First-principles data

RbScGeCl6 (P312) (-1.5% biaxial strain in the (10-10) plane) was studied in r2SCAN meta-GGA, where its strain energy per atom equals 0.691 meV per atom and its direction-averaged in-plane stress σ<sub>ip</sub> (positive for tension) equals -0.236 GPa.
Within PET-MAD-S 1.6 (machine-learned potential), BaSiF6 (R-3m) (+1% uniaxial strain along [0001]) is found to have a strain energy per atom of 0.455 meV per atom and a uniaxial tensile stress (negative in compression) of 1.139 GPa.
Within DFT-LDA, beta-BeO (+4.5% uniaxial strain along [100]) is found to have a strain energy per atom of 11.91 meV per atom and a uniaxial tensile stress (negative in compression) of 12.72 GPa.
Ba<sub>2</sub>Ga<sub>2</sub>TaNbO<sub>10</sub> (P-1) (+2.4% biaxial strain in the (001) plane) was studied in r2SCAN meta-GGA, where its strain energy per atom equals 7.421 meV per atom and its direction-averaged in-plane stress σ<sub>ip</sub> (positive for tension) equals 3.449 GPa.